Simulation summary

[PBEsol] As2S5 (Fdd2): bulk elastic modulus = 8 GPa
[PET-OMAD-S (machine-learned potential)] orthorhombic Pd6Sc3Lu2Y (Immm, No. 71): bulk elastic modulus = 105 GPa
[PBEsol] cubic NbTaSrBaO6 (F-43m, No. 216): bulk elastic modulus = 188 GPa
[r²SCAN] triclinic Ti2Cs2TeSe3 (P1, No. 1): bulk elastic modulus = 14 GPa
[PET-OMat-S (machine-learned potential)] tetragonal Bi2Sr3BaS (I4mm, No. 107): bulk elastic modulus = 30 GPa
[PET-MAD-S 1.6+D3(BJ) (machine-learned potential)] tetragonal Bi2SnMg (I-42d, No. 122): bulk elastic modulus = 35 GPa
[N12] CaMg2S3 (P-3m1): bulk elastic modulus = 73 GPa
[PBEsol] cubic IrW3 (Pm-3n, No. 223): bulk elastic modulus = 339 GPa
[PET-OMat-S+D3(BJ) (machine-learned potential)] orthorhombic SbAs3Se6 (Pmc2_1, No. 26): bulk elastic modulus = 27 GPa
[PET-OMat-S (machine-learned potential)] MnFe11Pt4Pd2Ni2 (I4mm): bulk elastic modulus = 154 GPa
[PBEsol] La3Co2Ga3 (C2/m): bulk elastic modulus = 71 GPa
[MACE-MPA-0 (machine-learned potential)] tetragonal IrSrBN (P4/nmm, No. 129): bulk elastic modulus = 109 GPa